According to transition-state theory on optB88-vdW//r2SCAN+rVV10, ethanol adsorbed on clean Mo(110) surface (1.12 nm² cell) (remark: not checked against measurements) has a Arrhenius activation energy of molecular desorption (250 °C) of 0.86 eV, a log10 of the rate constant of molecular desorption in s⁻¹ (150 °C) of 6.4, a log10 of the rate constant of molecular desorption in s⁻¹ (250 °C) of 8.4, a log10 of the rate constant of molecular desorption in s⁻¹ (350 °C) of 9.7 and a log10 of the rate constant of molecular desorption in s⁻¹ (450 °C) of 10.6.